Crystal & Case & Method & Remark & Result \\
\hline
an O vacancy near the interface of HfO2/SiO2 on Si(001) & 1.8 Å into the amorphous HfO2 from interface 3, the second interface of SiO2 with HfO2, at a site bonded to 3 Hf & TASK & one site in one model; a lower structure may be missing; the same calculation in HSE06 missed its lab check & E(+2/+1) − EV, with EV of Si 0.76 eV \\
Si vacancy–H complex near the Si4O5N2/Si(001) interface & 1.0 Å into the Si from interface 1 & r2SCAN & one site in one model; the defect moves or rebonds away from this site; the same calculation in HSE06 missed its lab check & E(0/-1) − EV, with EV of Si 0.76 eV \\